First-principles data

formula & space group & theory & result \\
\hline
B1 Nb1 O4 & I-4 & DFT (r2SCAN) & effective mass of holes in the a–b plane 2.8 m_0; c-axis hole effective mass 3.3 m_0 \\
LaNb3O9 & C2 & DFT (r2SCAN) & hole mass mh at 13 degrees from [10−1] 2.2 m_0; effective mass of holes at 22° to the bc-plane normal 2.7 m_0; hole eff. mass (b direction) 2.9 m_0 \\
Br6 Ca1 Cd1 Rb2 & P21/c & r2SCAN+rVV10 & effective mass of holes at 9° to the ab-plane normal 4.6 m_0; hole eff. mass (b direction) 5.8 m_0; m* of holes at 9° from the a-axis 6.0 m_0 \\
Ba3 N4 W1 & Pnma & DFT (r2SCAN) & hole eff. mass (b direction) 2.1 m_0; c-axis hole effective mass 4.1 m_0; hole effective mass along the a axis 6.1 m_0 \\
BaNd2PtO5 & P4/mbm & DFT (r2SCAN) & effective mass of holes in the a–b plane 5.1 m_0; c-axis hole effective mass 1.2 m_0 \\
Br6 Na3 V1 & C2 & r2SCAN+U+rVV10 & hole eff. mass (b direction) 3.3 m_0; m* of holes at 16° from the a-axis 3.7 m_0; effective mass of holes at 16° to the ab-plane normal 8.9 m_0 \\
F7 Rb3 Rh1 & Cm & DFT (r2SCAN) & effective mass of holes at 20° to the bc-plane normal 14 m_0; hole eff. mass (b direction) 16 m_0; hole effective mass at 20° from the c axis 38 m_0 \\
Cl6 Pb1 Pm1 Rb1 & P-31c & r2SCAN+rVV10 & effective mass of holes in the a–b plane 13 m_0; c-axis hole effective mass 18 m_0 \\
Cs2 Mg2 Po3 & C2/m & r2SCAN+rVV10 & hole eff. mass (b direction) 0.43 m_0; effective mass of holes at 19° to the bc-plane normal 4.4 m_0; hole effective mass at 19° from the c axis 7.4 m_0 \\
Hf1 N3 Ta1 & Pnma & DFT (r2SCAN) & c-axis hole effective mass 0.34 m_0; hole effective mass along the a axis 0.46 m_0; hole eff. mass (b direction) 1.2 m_0 \\
BaPm2F8 & C2/m & DFT (r2SCAN) & m* of holes at 19° from the a-axis 6.3 m_0; hole eff. mass (b direction) 15 m_0; effective mass of holes at 19° to the ab-plane normal 27 m_0 \\
Cs2Rb3PuO6 & C2/m & DFT (r2SCAN) & hole eff. mass (b direction) 3.0 m_0; effective mass of holes at 14° to the bc-plane normal 3.2 m_0; hole effective mass at 14° from the c axis 6.6 m_0 \\
As1 Cu1 Ga2 Te2 & I-4m2 & r2SCAN+rVV10 & effective mass of holes in the a–b plane 0.32 m_0; c-axis hole effective mass 0.49 m_0 \\
Bi4TaO8Cl & P4/mmm & DFT (r2SCAN) & effective mass of holes in the a–b plane 1.2 m_0 \\
F8 Sn2 V1 & C2/m & r2SCAN+U+rVV10 & hole eff. mass (b direction) 2.6 m_0; hole mass mh at 29 degrees from [101] 2.9 m_0; hole mass mh at 18 degrees from [10−1] 10 m_0 \\
C18H24CuN12O10V2 & P-1 & r2SCAN+rVV10 & effective mass of holes at 17° to the ab-plane normal 14 m_0; hole mass mh at 5 degrees from [110] 48 m_0 \\
Al2 Fe1 & Fddd & DFT (r2SCAN) & hole eff. mass (b direction) 1.4 m_0; c-axis hole effective mass 1.5 m_0; hole effective mass along the a axis 1.9 m_0 \\
Cs1 Pu1 S1 Se1 & R3m & r2SCAN+rVV10 & effective mass of holes in the a–b plane 0.47 m_0 \\
Hg2NiTeO6 & R-3 & r2SCAN+U & effective mass of holes in the a–b plane 1.8 m_0; c-axis hole effective mass 3.5 m_0 \\
Bi1 Ca1 F1 O2 & P21/m & DFT (r2SCAN) & hole effective mass along the a axis 0.73 m_0; hole eff. mass (b direction) 1.1 m_0; out-of-plane hole effective mass (⊥ ab) 45 m_0 \\
Ca1 Mo2 O4 & Cm & r2SCAN+U & hole eff. mass (b direction) 1.9 m_0; hole effective mass along the a axis 8.0 m_0 \\
O6 Pb3 Te1 & R-3 & DFT (r2SCAN) & effective mass of holes in the a–b plane 1.5 m_0; c-axis hole effective mass 2.9 m_0 \\
NaB6C6N12H30I & R-3 & r2SCAN+rVV10 & effective mass of holes in the a–b plane 36 m_0; c-axis hole effective mass 24 m_0 \\
C13H10Cl2N2PdS & P-1 & r2SCAN+rVV10 & hole mass mh at 11 degrees from [1−1−1] 3.5 m_0; hole mass mh at 15 degrees from [101] 19 m_0 \\